Calculated properties

Compound & Symmetry & System & Functional & Remark & Result \\
\hline
monoclinic HfO$_{2}$ & - & F atom occupying an O lattice site adjacent to a Sn atom occupying a Hf lattice site, charge 0, spin 1/2, on the O site with 3 Hf at a mean 2.08 Å, about C1 symmetry, nucleus: O with 3 Hf at 2.12 to 2.22 Å and 1 Sn at 2.32 Å, 2.32 Å from the atom with the most spin & r2SCAN on HSE06 geometries & this charge is never the stable one & electric quadrupole interaction constant eQV_zz/h of O-17 -0.86 MHz; spin-up minus spin-down electron count in the atom's Voronoi cell 0.065 electrons \\
inverse spinel SnZn$_{2}$O$_{4}$ & P4$_{1}$22, tetragonal & As atom occupying a Sn lattice site & DD-RSH-CAM & - & d$_{min}$(As–O), q = +1 1.81 Å; displacement of As from the lattice site in charge state +1 0.04 Å; d$_{min}$(As–O), q = -1 1.79 Å; displacement of As from the lattice site in charge state -1 0.22 Å \\
Ge dangling bond (backed by two Si and one Ge) with added NH2 near the interface of SiO2 on relaxed Si0.5Ge0.5(001) & - & depth in Si$_{0.5}$Ge$_{0.5}$ = 0.9 Å, relative to interface 1 & TASK & one site in one model; one charge is only metastable; a lower structure may be missing; the passivant also bonds to other atoms; its rebonding leaves an atom further out short of a bond; the same calculation in HSE06 missed its lab check & thermodynamic charge transition level ε(+2/+1) referenced to the Si$_{0.5}$Ge$_{0.5}$ valence band maximum -0.46 eV; thermodynamic charge transition level ε(+1/0) referenced to the Si$_{0.5}$Ge$_{0.5}$ valence band maximum -0.54 eV \\
monoclinic ZrO2 & P21/c & Hf on Zr's site next to Y on Zr's site, charge +1, spin 1, about C1 symmetry, nucleus: Y with 7 O at 2.17 to 2.37 Å, part of the defect, 2.37 Å from the atom with the most spin & HSE06 & the isotropic part lacks core polarization & isotropic HFCC of ⁸⁹Y 2.59 MHz; axial component b of the ⁸⁹Y hyperfine tensor (where A∥ = a + 2b) -0.22 MHz \\
Ti-doped Σ3 (112)[1-10] symmetric tilt grain boundary of fcc Rh & - & 1 solute atom per 0.71 nm² & PBEsol & the same calculation in r2SCAN missed its lab check & energy change on moving the solute from a substitutional site in bulk Rh to the most stable segregation site -0.09 eV \\
non-crystalline In–Ga–Zn oxide with [In]:[Ga]:[Zn] = 2:1:3 & - & Zn atom (bonded to 4 O; 2.87 Å from the defect) at an O vacancy holding two H (charge +2; as one H on metal and a hydroxyl; the missing O was bonded to 4 In; nearest metals In at 2.2 Å, In at 2.2 Å, In at 2.5 Å, Zn at 3.0 Å and In at 3.1 Å) & HSE06 on r2SCAN geometries & such values missed their lab check; a learned potential made the glass; includes a lasting rearrangement of the glass; the sign means little, as η is near 1 & C_Q(⁶⁷Zn) -23.2 MHz \\
wurtzite AlN & P63mc & interstitial N, net spin 1 μB at charge 0 and 0 μB at charge -1 & r2SCAN + one-dimensional multiphonon theory with HSE06 coupling & other routes probably dominate; such values missed their lab check badly, and real capture can be far faster & direct multiphonon hole capture cross-section at 300 K, charge state -1 2.4e-17 cm² \\
dissociation N$_{2}$H$_{4}$* → NH$_{2}$NH* + H* on the Mo(110) surface precovered with 1.1 toluene molecules per nm² & - & A = 1.75 nm² & harmonic transition-state theory on optB88-vdW//rev-vdW-DF2 & the same calculation in rev-vdW-DF2 missed its lab check on clean surfaces' barriers; any barrier to entering the layer is left out & log10 of the reactive sticking probability at 300 °C, assuming no blocking by the layer 0.0 \\
diffusive transport of carbon along the Σ5[001](310) symmetric tilt GB in tungsten (bcc) & - & - & r2SCAN & this method missed its lab check & interstitial C migration energy along [001] 2.00 eV; interstitial C migration energy along [1-30] 2.06 eV \\
Ta & Im-3m, cubic & Ge on Ta's site at the ⟨100⟩ edge dislocation, b = ⟨100⟩, line direction ⟨011⟩, slip plane (011), defect spacing of 9.3 Å along the line & RPBE on PBEsol geometries & the same calculation in r2SCAN missed its lab check & defect–dislocation binding energy, positive for attraction 1.77 eV \\
α-quartz SiO$_{2}$(0001) with 9.7 geminal silanol groups per nm² & - & reaction O-H* + Si2Cl6 → O-Si(SiCl3)Cl2* + HCl (first ligand exchange; SiCl3 = trichlorosilyl), surface supercell of 1.44 nm² & ωB97M-V//r2SCAN+rVV10 & r2SCAN+rVV10 missed its lab check on barriers; a higher saddle may lie on the way; the saddle covers only part of the step & barrier height referenced to the adsorbed state 0.98 eV; saddle-point energy relative to the separated reactants 0.39 eV; reverse barrier from the adsorbed products 0.99 eV; effective energy barrier including the desorption step (largest climb from any state to any later state) 0.98 eV \\
an O vacancy with added F near the interface of HfSiO4 on Si(001) & - & 0.4 Å into the amorphous HfSiO4 from interface 1, the upper (001) face of Si against HfSiO4 & HSE06 & one site in one model & net spin magnetic moment in charge state +1 0.00 Bohr magnetons; d$_{min}$ of the F atom (bond to Si, q = +1) 1.694 Å; net atomic charge on the F atom from IAO population analysis, charge state +1 -0.46 e \\
BCl$_{3}$ on Ge(111) terminated by one Cl atom per surface Ge atom & - & associative (non-dissociative) adsorption at 0.80 nm⁻² & r2SCAN+rVV10 & - & total Bader charge summed over the adsorbate atoms, net of nuclear charge 0.01 e; vacuum-level change caused by the adsorbate 0.00 eV \\
amorphous In-Zn oxide (In:Zn = 5:1) & - & In atom (bonded to 6 O; 2.57 Å from the defect) at interstitial H (charge +1; as a hydroxyl; nearest metals In at 2.6 Å, In at 2.6 Å, In at 2.6 Å, In at 2.8 Å and In at 3.4 Å) & LAK on r2SCAN geometries & such values missed their lab check, which had only other elements; a learned potential made the glass & C_Q(¹¹⁵In) 103 MHz \\
Si & Fd-3m, cubic & interstitial Au at the perfect screw dislocation, Burgers vector 1/2⟨110⟩, line along ⟨110⟩, core structure: glide set, reconstructed with a double period, one defect per 15.4 Å of line & HSE06 on r2SCAN geometries & the same calculation in r2SCAN missed its lab check & defect–dislocation binding energy for q = +1, positive for attraction 2.11 eV; defect–dislocation binding energy for q = 0, positive for attraction 2.35 eV; defect–dislocation binding energy for q = -1, positive for attraction 2.61 eV \\
WN & Pm-3m, cubic & Sn atom occupying a N lattice site & r2SCAN & - & QTAIM atomic charge q(Sn) 1.31 e; local magnetic moment on Sn 0 Bohr magnetons; defect relaxation volume 13.9 Å3; d$_{min}$(Sn-N) 2.14 Å; d$_{min}$(Sn-W) 2.78 Å \\